crystal	symmetry	system	functional	remark	result	experimental value
Fe2PtNi5	Cmmm	+0.5% biaxial strain in the (001) plane	DFT-PBEsol	-	a 7.175 Å; b-axis lattice constant 7.178 Å; cell length c 3.522 Å; mass per unit volume 10.99 g cm⁻³; mean distance to the closest neighbouring atom 2.473 Å; shortest Ni nearest-neighbour distance 2.440 Å	-
MgHgPb2As4	I-4	on the lattice of MgHgSn2As4	DFT-HSE06	-	calculated E_gap 0.0 eV	-
HCoOCl	P63mc	parallel (FM) spin order	DFT (LDA)	-	net magnetization 0.8 μB per atom	-
Cr3Ge	Fm-3m	+1% (111) biaxial strain, out-of-plane dimension fixed	DFT-r2SCAN	-	average in-plane stress (σ_xx + σ_yy)/2 (tensile > 0) 2.649 GPa	-
Na2PtC6N6	P-31m	-	DFT-PBEsol	-	mass per unit volume 2.573 g cm⁻³; mean distance to the closest neighbouring atom 1.403 Å; a 6.616 Å; cell length c 6.761 Å; average Na-site bond length (6 nearest neighbors) 2.524 Å	-
Mn2Co3Si	Cmmm	+1.5% biaxial strain in the (001) plane	DFT-PBEsol	-	net magnetization 1.5 μB per atom	-
Rb2TlCl5	I4mm	-	B3PW91	-	strong optical absorption onset E_onset at 10 μm⁻¹ 4.324 eV; reflectance at 589 nm 6.781 %; refractive index at a wavelength of 589 nm 1.704; k (589 nm) 0.000; refractive index at a wavelength of 193 nm 2.045; k (193 nm) 0.209	-
Sn8S4SeTe3	C2/m	-2% [001] uniaxial strain	DFT-r2SCAN	-	a 14.19 Å; b-axis lattice constant 4.300 Å; cell length c 14.56 Å; mass per unit volume 5.826 g cm⁻³; mean distance to the closest neighbouring atom 2.923 Å; shortest S nearest-neighbour distance 2.852 Å	-
Sn2NiF6	P-3	magnetic ordering: ferromagnetic	LDA+U	-	net magnetization 0.2 μB per atom	-
CuSnO3	R-3	-	DFT (LDA)	-	volume per atom 11 A^3/atom	-
PtPd6Cu	P4/mmm	-	PET-OMat-S (machine-learned potential)	-	incompressibility 172 GPa	-
rock-salt lanthanum nitride	Fm-3m	-	DFT-HSE06	-	calculated E_gap 0.7 eV	-
barium molybdate	I41/a	at 16 GPa	DFT (LDA)	-	calculated E_gap 4.0 eV	BaMoO4 (scheelite, I41/a) at ambient pressure: optical gap 4.47 eV (powder, ball-milled 30 min at 850 rpm, crystallite size 27 nm, UV-Vis absorption)
Cu2Ga2Sn	P-3m1	-	DFT-PBEsol	-	density of states within about 0.2 eV of the Fermi energy 0.335 states/eV per atom	-
C7H10O5	P21	-	HSE06+D3(BJ)	-	CBM effective mass 3.35 m_e	-
Fr2KScCl6	Fm-3m	on the lattice of Fr2KAlCl6	DFT-PBEsol	-	median energy of optical excitations 9.268 eV	-
Mg3HgZnS5	R3m	-	DFT-r2SCAN	-	calculated E_gap 1.6 eV	-
GeSi5	P3m1	+2.4% [11-20] uniaxial strain	DFT-r2SCAN	-	strain energy 6.303 meV per atom; σ (uniaxial, tension positive) 4.083 GPa	-
Hf2Ge	I4/mcm	-1.5% [110] uniaxial strain	DFT-r2SCAN	-	volume per atom 19 A^3/atom	-
YRh2Al2	I4/mmm	using the YCo2Al2 cell parameters	DFT-r2SCAN	-	mean distance to the closest neighbouring atom 2.507 Å; average Rh-site bond length (5 nearest neighbors) 2.385 Å	-
Co5Pt6	Immm	-	PET-OMat-S (machine-learned potential)	-	Hill-averaged shear modulus G_H 72.88 GPa; isotropic Young's modulus in the Voigt–Reuss–Hill (VRH) scheme 188.3 GPa; ν_VRH 0.292; longitudinal wave speed c_L in a polycrystal 3.988 km s⁻¹; transverse acoustic velocity v_T in polycrystalline form 2.163 km s⁻¹; θ_D^el 296.7 K	-
P	Im-3m	-	vdW-DF2	-	density of states within about 0.2 eV of the Fermi energy 0.605 states/eV per atom; mean magnitude of the group velocity on the Fermi surface 12.69 10⁵ m/s	-
YAgSSe	P21	at 4 GPa	MACE-MPA-0 (machine-learned potential)	-	volume per atom 22 A^3/atom	-
C3Br5AuClN	P21/m	-	r2SCAN+D4	doubtful: the cell's symmetry or starting geometry may have kept it from a lower structure	CBM effective mass 1.51 m_e	-